DFT results

trigonal La2O3 in No. 164, biaxially strained by +1.2% in the (10-10) plane by r2SCAN+D4 → theoretical smallest direct gap 4.347 eV [experiment: La2O3 (C-form, Ia-3): optical gap 5.6 eV (film, onset of strong absorption, UV absorption edge)]
HfTiV2O8 in C222, on the lattice of HfTiZr2O8 by vdW-DF-cx → net magnetization 0.17 μB/atom